formula & case & theory & remark & result \\
\hline
amorphous SiO₂ with 4.1 × 10¹⁴ F atoms/cm² & etch step (*O)2SiF2 + H(g) → (*O)SiHF2 + *O• (H• breaking the Si-O back bond, from the Si side), Si–F = 1.56/1.58 Å and Si–O = 1.60/1.61 Å for one Si of the site before scission of its 1.60 Å bond, 1.45 nm² supercell & rev-vdW-DF2//r2SCAN+rVV10 & r2SCAN+rVV10 missed its lab check on barriers; a lower path may exist; one patch of a glass that a learned potential made; one site of one small amorphous model; semilocal DFT tends to lower or remove radicals' barriers; the surface is metastable, as it has a lower form & activation energy Ea with respect to the adsorbed reactant state 1.97 eV; saddle-point energy relative to the separated-reactant asymptote 1.93 eV; activation energy of the reverse reaction 0.22 eV; effective barrier (largest energy rise from an earlier to a later state along the pathway) 1.97 eV \\
H-passivated Si(001)-(2×1) with nonrebonded SB step edges & reaction SiHCl(g) + H* → SiH2Cl* (insertion in a surface bond) at a surface Si atom at a step's edge, in-plane supercell area 4.73 nm² & rev-vdW-DF2//r2SCAN+rVV10 & not checked against measurements & energy barrier measured from the adsorbed state 0.24 eV; ΔETS with reactants at infinite separation as reference -0.50 eV; reverse reaction barrier 1.62 eV \\